{"compound": "amorphous InGaZnO4", "system": "O atom (bonded to 2 In and 1 Ga; 3.98 Å from the defect) at an O vacancy (charge 0; the missing O was bonded to 2 Ga and 1 Zn; nearest metals Ga at 1.3 Å, Zn at 1.9 Å, Ga at 2.5 Å, Ga at 3.1 Å and Zn at 3.4 Å)", "method": "r2SCAN", "remark": "such values missed their lab check; a learned potential made the glass", "quadrupole coupling C_Q of ¹⁷O [MHz]": 3.91, "field-gradient asymmetry η": 0.04}